| compound | symmetry | system | theory | remark | result |
|---|---|---|---|---|---|
| HfSiO₄ (hafnium(IV) silicate) | I4₁/amd, No. 141 | rhenium on the hafnium site (Re(Hf)) | DFT-HSE06 | - | minimum Re–O interatomic distance in charge state 0 2.03 Å; Re displacement from the ideal lattice site, charge state 0 0.34 Å; minimum Re–O interatomic distance in charge state -1 2.09 Å; Re displacement from the ideal lattice site, charge state -1 0.00 Å; minimum Re–O interatomic distance in charge state -2 2.09 Å; Re displacement from the ideal lattice site, charge state -2 0.62 Å |
| IrO₂ (iridium(IV) oxide) | P4₂/mnm, No. 136 | hafnium on the iridium site (Hf(Ir)) | RPBE on r2SCAN geometries | not checked against measurements | dissolution energy of Hf with elemental bulk Hf and Ir as reference states -7.06 eV |
| a-InGaZnO (In:Ga:Zn = 10:1:1) | - | O atom (bonded to 3 In and 1 Ga; 3.91 Å from the defect) at an O vacancy (charge +2; the missing O was bonded to 2 In and 1 Ga; nearest metals Ga at 2.1 Å, In at 2.4 Å, In at 2.4 Å, Zn at 2.9 Å and In at 3.5 Å) | DFT-r2SCAN | not checked against measurements; a learned potential made the glass; without the cell's charged background, about 0.2 eV higher per unit of positive charge; with the core hole its sign may differ | initial-state chemical shift of the O 1s binding energy from its mean in the defect-free film 0.17 eV; O 1s binding energy shift in the initial-state approximation, relative to the same atom without the defect 0.02 eV |
| NH2 adsorbed on fluorinated monoclinic ZrO2(001), with 7.5 bridging F per nm² | - | coverage 0.93 per nm², intact | RPBE-D3//r2SCAN+rVV10 | not checked against measurements | adsorption energy (negative if bound) -1.01 eV |
| oxygen vacancy near the a-ZrO₂/a-SiO₂ interface | - | z = 4.0 Å into a-ZrO₂ (z = 0 at interface 2), bonding neighbors: 3 Zr | DFT-HSE06 | one site in one model; this method missed its lab check | effective correlation energy U (negative for negative-U behavior), charge state 0 1.25 eV |
| OH-terminated α-Al₂O₃(0001) with 15.3 bridging OH nm⁻² | - | band of the Al-O stretch of OH bonded to two Al (mixed with the bend of OH bonded to two Al; 2 modes per cell) at the reacting site before the step O-H* + O-Hf(OH)3* → (O)2Hf(OH)2* + H2O (earlier: HfCl4 binds at O-H and loses Cl as HCl, then H2O replaces the grafted group's Cl with OH, releasing HCl (three times)), cell covering 1.4 square nanometres | rev-vdW-DF2 | not checked against measurements; less sure, as it couples to atoms that were held | IR band intensity per simulation cell (electric field along the surface normal) 3.6 km/mol |
| gaseous Rh(OH)3 | - | - | ωB97X-D3(BJ) | - | molecular dipole moment 3.78 D |
| reaction Al(CH₃)₂* → Al(CH₃)* + CH₃* on Al/Cu-terminated η2-CuAl(001) (axes b < c < a) | - | - | rev-vdW-DF2 | this method puts whole depositions too far uphill | reaction energy for separately adsorbed reactants and products -0.18 eV |
| SiO₂ (amorphous, surface OH: 4.1 nm⁻²) | - | band of the Ru-C stretch of CH bonded to two C and Ru (the lower in wavenumber of 2 such; one mode per cell) at the reacting site before the step O-H* + O-Ru(EtCp)* → (O)2Ru* + EtCpH (earlier: Ru(EtCp)(dmpd) binds at O-H and loses dmpd as Hdmpd; dmpd = 2,4-dimethylpentadienyl), cell covering 1.5 square nanometres | rev-vdW-DF2 | such values missed their lab check in r2SCAN+rVV10; one small patch, and a learned potential made the glass | harmonic vibrational wavenumber ν̃ 426 1/cm |
| Al2SbAs | P-4m2 | B on Sb's site, an ordered alloy | DFT-HSE06 | not converged with the cell's size; may be too deep | zero-phonon transition energy for electron capture by the q = -1 defect 0.82 eV; reorganization energy for electron capture by the q = -1 defect 0.33 eV; mean energy of the phonons coupled to electron capture by a center of charge -1 43 meV; lower bound on the HR factor for electron capture at charge -1 7.9; classical CC-diagram barrier to nonradiative electron trapping by a defect of charge -1 0.18 eV; emission peak energy for radiative electron capture in charge state -1 0.49 eV |
| octafluorocyclobutane adsorbed on fluorinated β-Ga2O3(010), with 2.9 terminal F and 8.7 bridging F per nm² | - | molecularly adsorbed at 0.73 per nm² | r2SCAN+rVV10 | the surface is metastable, as it has a lower form | shortest adsorbate-surface F(ads)···Ga(surf) contact (non-bonded) 2.53 Å; maximum adsorption-induced C–F bond length change 0.021 Å |
| near-interface V_O in the nitrided-SiO₂-on-Si(001) system | - | z = 4.0 Å into a-SiO₂ (z = 0 at interface 1), bonding neighbors: 2 Si | DFT-HSE06 | one site in one model; this method missed its lab check | a_iso (29Si, atom with the most spin, q = +1) -1104.6 MHz |